Compound; Space group; Method; Remark; Directional harmonic mean hole mass ⟨1/m_h*⟩⁻¹ [mₑ]
As1 Cu1 O1 Sr2; P2_1/m; r2SCAN+rVV10; -; 0.319
Cs1 Hg2 Se2 Te2 Tl1; C2; PBEsol; doubtful: two programs disagree under PBEsol; 0.825